DFT results

We ran r2SCAN on a Ga atom (bonded to 4 O; 3.87 Å from the defect) at an O vacancy holding one H (charge +1; as H on metal; the missing O was bonded to 2 Ga and 1 Zn; nearest metals Ga at 1.8 Å, Ga at 2.1 Å, Zn at 2.7 Å, In at 3.6 Å and In at 3.9 Å) in amorphous InGaZnO4 of low density (5.24 g/cm³) (remark: such values missed their lab check; a learned potential made the glass; the sign means little, as η is near 1) and found that its ⁷¹Ga C_Q is 16.8 MHz and its ηQ is 0.94.